{"compound": "Nb6VGa", "space_group": "#200", "method": "r²SCAN", "remark": "metallic, and in good metals electrons carry most of the heat", "bulk-to-shear modulus ratio": 2.45, "longitudinal sound velocity vL [km s⁻¹]": 5.70, "speed of sound (transverse waves) [km s⁻¹]": 2.93, "average sound speed v_avg [km s⁻¹]": 3.28, "Debye temperature [K]": 378, "minimum lattice thermal conductivity κ_min [W/m-K]": 0.96}
{"compound": "ordered In0.25Ga0.5Al0.25", "space_group": "#47", "method": "r²SCAN", "density of states at the Fermi level [per eV per atom]": 0.38}